First-principles data

crystal & space group & method & stacking period per layer in the parent crystal [Å] & min. interlayer contact length [Å] \\
\hline
CoPdTe4 & P2/m & r2SCAN+rVV10 & 5.30 & 3.32 \\